Simulation summary

| formula | symmetry | case | method | remark | result |
|---|---|---|---|---|---|
| SrNi2Ga2 | - | (001) film, about 9 Å thick (on the ordered crystal's own axes), with Au for the outermost Ni | SG4 | - | density of states within about 0.2 eV of the Fermi level 0.605 states/eV per atom |
| Au<sub>2</sub>Ag<sub>6</sub>Sb(010) surface | Immm | 13.0 Å thick film | GGA-PBEsol | - | density of states within about 0.2 eV of the Fermi level 0.325 states/eV per atom |
| TaNb<sub>2</sub>As(100) surface | I-4 | 10.3 Å thick film | BEEF-vdW | - | density of states within about 0.2 eV of the Fermi level 0.811 states/eV per atom |
| Hf<sub>2</sub>CrRh(110) surface | P4/mmm | 6.8 Å thick film | r²SCAN | - | density of states within about 0.2 eV of the Fermi level 0.731 states/eV per atom; spin polarisation near the Fermi level -29.74 %; largest spin moment on one atom 3.471 μB |
| V<sub>5</sub>Mn<sub>6</sub>Ge(010) surface | Cmmm | 6.0 Å thick film | r²SCAN | doubtful | density of states within about 0.2 eV of the Fermi level 0.757 states/eV per atom; spin polarisation near the Fermi level -28.52 %; largest spin moment on one atom 3.517 μB |
| MgAu<sub>2</sub>Bi(110) surface | P4/mmm | 7.3 Å thick film | BEEF-vdW | - | density of states within about 0.2 eV of the Fermi level 0.385 states/eV per atom |
| YbAu2Si2 | I4/mmm | (100) surface, 4.3 Å film | SG4 | doubtful | density of states within about 0.2 eV of the Fermi level 0.544 states/eV per atom |
| CoPtNi2 | I4/mmm | (100) surface, 5.4 Å film | GGA-PBEsol | doubtful | density of states within about 0.2 eV of the Fermi level 1.464 states/eV per atom |
| TaNbMo2 | P4/mmm | - | HSE | - | density of states within about 0.2 eV of the Fermi level 0.536 states/eV per atom; mean Fermi velocity 8.214 10⁵ m/s |
| Rh<sub>8</sub>Cu | I4/mmm | - | optB86b-vdW | - | density of states within about 0.2 eV of the Fermi level 1.702 states/eV per atom |
| IrRhGe<sub>4</sub>(010) surface | I4<sub>1</sub>/amd | 8.3 Å thick film | GGA-PBEsol | - | density of states within about 0.2 eV of the Fermi level 0.544 states/eV per atom |
| Sc<sub>6</sub>MnAs<sub>2</sub>(10-10) surface | P-62m | 18.7 Å thick film | r2SCAN+rVV10 | - | density of states within about 0.2 eV of the Fermi level 0.731 states/eV per atom |